With LDA, we obtain for ordered Ta0.5Nb0.5Cl4 (space group C2) an average volume per atom of 22 Å^3/atom.
Calculations on a two-dimensional crystal of BiSbSe2Te (space group R3m) (3L) with PBE yield an EA of 4.8 eV.
Calculations on a (001) slab of AgAl3 (space group C2/m) (film 9.9 angstroms in thickness) with PBE yield a work function of 4.1 eV.
Calculations on a (100) slab of Ni5Pd (space group C2/m) (film 6.2 angstroms in thickness) with PBE yield a magnetization M of 0.7 μB/atom.
Calculations on Al substituting for Sn in Cu2ZnSnS4 (space group I-4) (1 in 4) with PET-OMat-S+D3(BJ) (machine-learned potential) yield a substitutional energy of -1.6 eV.
With r2SCAN, we obtain for a neutral missing carbon atom (site 1 of 6) in C6Si5Sn (space group Cm) (36-atom supercell, elemental reference states) a defect formation energy of 2.0 eV.
With r2SCAN, we obtain for AgAuHg2I2Te2 (space group Pmc2_1) (remark: doubtful: it includes the strain energy of another functional's geometry) a ΔE_mix vs. Pmma AgHgTeI and Pmma AuHgTeI of -0.301 meV/atom.
With HSE06@PBE, we obtain for a (101) slab of Bi2O2Se (space group I4/mmm) (film 3.7 angstroms in thickness) a computed band gap E_g of 2.4 eV.
With LDA, we obtain for a two-dimensional crystal of α-AgF2 (1L) a work function of 7.6 eV.
With HSEsol, we obtain for a two-dimensional crystal of CeOS (space group P3m1) (2L) a computed band gap E_g of 0.0 eV.
Calculations on a (001)-oriented film of LaSe (roughly 9 Å in thickness, outermost La sites occupied by Lu) with r2SCAN yield a density of states N(E) averaged over approximately E_F ± 0.2 eV of 0.387 states/eV per atom.
Measurements on In6O12W (R-3) find a = 9.494, c = 8.952 Å. With PBE, we obtain for In6O12W (space group R-3) an a of 9.650 Å, a c of 9.065 Å, a ρ_calc of 7.255 g/cc, a mean NN distance of 2.045 Å and a mean bond length at the In site for 6-fold coordination of 2.223 Å.
With SevenNet-l3i5+D3(BJ) (machine-learned potential), we obtain for neutral antisite tellurium on the bismuth sublattice (next to 1 Se and 5 Te) in BiSbSeTe2 (space group P1) (30-atom supercell, elemental reference states) a defect formation energy of 0.6 eV.
Calculations on a (001) slab of Ge2NiPd2Ru (space group P-4m2) (film 13.0 angstroms in thickness) with r2SCAN yield a density of states N(E) averaged over approximately E_F ± 0.2 eV of 0.878 states/eV per atom.
Calculations on a (11-20) slab of Li2N2Sn (space group P-3m1) (film 8.1 angstroms in thickness) with revPBE+D3(BJ) yield an E_vac − E_VBM of 4.1 eV.
Measurements on unstrained MoTe2 (2H (α), P63/mmc) find a = 3.522 Å. With rev-vdW-DF2, we obtain for 2H-MoTe2 (space group P63/mmc) (under +2% of biaxial strain in the (0001) plane) an a of 3.604 Å and a c of 13.90 Å.